DFT results

Formula  Symmetry  System  Method  C44 [GPa]  Poisson's ratio (Hill)  Polycrystalline longitudinal sound velocity [km s⁻¹]  Polycrystalline transverse sound velocity [km s⁻¹]  Debye temperature from elastic constants [K]
Sr2PtNiO6  R-3  -  SevenNet-l3i5 (machine-learned potential)  36.44  0.388  5.053  2.161  310.8
KLuTe₄  P4/nbm  -  PET-OMat-S (machine-learned potential)  9.00  0.260  2.819  1.606  163.7
As₄Ga₇Sb₃  R3  with the lattice vectors of In₇As₄Sb₃  SevenNet-l3i5 (machine-learned potential)  19.69  0.096  3.349  2.239  228.4
AlCr₂LuO₆  R3  -  MACE-MPA-0+D3(BJ) (machine-learned potential)  101.2  0.315  7.196  3.740  569.5